{"formula": "tetragonal B2C2Lu", "sg": "I4/mcm, tetragonal", "xc": "rev-vdW-DF2", "density of states within about 0.2 eV of the Fermi energy [states/eV per atom]": 0.165}
{"formula": "hexagonal AgAlTi", "sg": "P63/mmc, hexagonal", "case": "on the lattice of TiPdAl", "xc": "r2SCAN+rVV10", "density of states within about 0.2 eV of the Fermi energy [states/eV per atom]": 0.754}
{"formula": "orthorhombic Al2RhRu2Ti", "sg": "Cmmm, orthorhombic", "case": "+1.2% uniaxial strain along [010]", "xc": "r²SCAN", "density of states within about 0.2 eV of the Fermi energy [states/eV per atom]": 0.350, "E_strain [meV/atom]": 1.809, "σ_uniaxial (tensile > 0) [GPa]": 3.534}
{"formula": "cubic Au5Er", "sg": "F-43m, cubic", "xc": "MS1", "density of states within about 0.2 eV of the Fermi energy [states/eV per atom]": 1.196, "spin polarisation near the Fermi level [%]": -61.47, "largest on-site spin moment [Bohr magnetons]": 2.710}
{"formula": "cubic Sn (tin)", "sg": "Pm-3n, cubic", "xc": "r²SCAN", "density of states within about 0.2 eV of the Fermi energy [states/eV per atom]": 0.574}
{"formula": "tetragonal BaHgIn3", "sg": "I-4m2, tetragonal", "xc": "HSE06", "density of states within about 0.2 eV of the Fermi energy [states/eV per atom]": 0.315}
{"formula": "Ti4TaCu3", "sg": "P4/mmm", "xc": "HSE06", "remark": "doubtful: it relaxed to a cell whose proportions differ from the given one's by over 8%", "density of states within about 0.2 eV of the Fermi energy [states/eV per atom]": 0.906}
{"formula": "rhombohedral CoLa2Sn", "sg": "R3m, rhombohedral", "xc": "AM05", "remark": "doubtful: the average over energy may be far from the value at the Fermi level itself, and can even change the other way", "density of states within about 0.2 eV of the Fermi energy [states/eV per atom]": 0.951}
{"formula": "VAu3", "sg": "P4/mmm", "xc": "r2SCAN+rVV10", "remark": "not the ground state; doubtful", "density of states within about 0.2 eV of the Fermi energy [states/eV per atom]": 0.828, "average Fermi velocity [10⁵ m/s]": 4.075}
{"formula": "orthorhombic HgLaS2", "sg": "Pmma, orthorhombic", "case": "on the lattice of LaAuS2", "xc": "HSE06", "density of states within about 0.2 eV of the Fermi energy [states/eV per atom]": 0.576}
{"formula": "hexagonal Al2Pt3Sr", "sg": "P6/mmm, hexagonal", "case": "on the lattice of LaPt3Al2", "xc": "HSE06", "density of states within about 0.2 eV of the Fermi energy [states/eV per atom]": 0.253}
{"formula": "cubic RuZn6", "sg": "Fm-3m, cubic", "xc": "AM05", "density of states within about 0.2 eV of the Fermi energy [states/eV per atom]": 0.406}
{"formula": "YAgAs", "sg": "P-6m2", "xc": "HSE06", "density of states within about 0.2 eV of the Fermi energy [states/eV per atom]": 0.448, "average Fermi velocity [10⁵ m/s]": 5.293}
{"formula": "cubic AgCu7", "sg": "Fm-3m, cubic", "xc": "PBEsol+SOC", "density of states within about 0.2 eV of the Fermi energy [states/eV per atom]": 0.316}
{"formula": "TiRuNiAl", "sg": "F-43m", "xc": "WC", "remark": "doubtful: the average over energy may be far from the value at the Fermi level itself, and can even change the other way", "density of states within about 0.2 eV of the Fermi energy [states/eV per atom]": 0.741}
{"formula": "orthorhombic CuNi2Ta", "sg": "Pmmm, orthorhombic", "xc": "LDA", "density of states within about 0.2 eV of the Fermi energy [states/eV per atom]": 0.727, "average Fermi velocity [10⁵ m/s]": 3.554}
{"formula": "orthorhombic IrMg3Rh2", "sg": "Cmmm, orthorhombic", "xc": "r2SCAN+rVV10", "density of states within about 0.2 eV of the Fermi energy [states/eV per atom]": 0.626}
{"formula": "MgAg2Al2", "sg": "C2/m", "xc": "r2SCAN+rVV10", "density of states within about 0.2 eV of the Fermi energy [states/eV per atom]": 0.244}
{"formula": "trigonal Pd2Tl3", "sg": "P-3m1, trigonal", "case": "-0.8% biaxial strain in the (10-10) plane", "xc": "r2SCAN+SOC", "density of states within about 0.2 eV of the Fermi energy [states/eV per atom]": 0.283}
{"formula": "NbCuB", "sg": "P-62m", "xc": "LDA", "density of states within about 0.2 eV of the Fermi energy [states/eV per atom]": 0.469}
{"formula": "monoclinic VOCl (vanadium(III) oxychloride)", "sg": "C2/m, monoclinic", "experiment": "VOCl (orthorhombic, Pmmn): ordered moment 1.48 μB (for V, 4 K)", "xc": "PBEsol", "density of states within about 0.2 eV of the Fermi energy [states/eV per atom]": 0.422, "spin polarisation near the Fermi level [%]": 100, "largest on-site spin moment [Bohr magnetons]": 2.216}
{"formula": "MnCo2Sn3", "sg": "Cmmm", "case": "+2% biaxial strain in the (100) plane, other dimensions held", "xc": "LDA", "density of states within about 0.2 eV of the Fermi energy [states/eV per atom]": 0.763, "spin polarisation near the Fermi level [%]": -14.01, "largest on-site spin moment [Bohr magnetons]": 2.657}
{"formula": "WCo3Al2", "sg": "P4/mmm", "case": "+1.5% biaxial strain in the (001) plane", "xc": "PBEsol", "density of states within about 0.2 eV of the Fermi energy [states/eV per atom]": 0.502, "E_strain [meV/atom]": 6.572, "half-trace of the in-plane stress tensor (compression negative) [GPa]": 5.763}
{"formula": "tetragonal Rh3Sc2Ti", "sg": "P4/mmm, tetragonal", "xc": "SCAN+rVV10", "density of states within about 0.2 eV of the Fermi energy [states/eV per atom]": 0.639}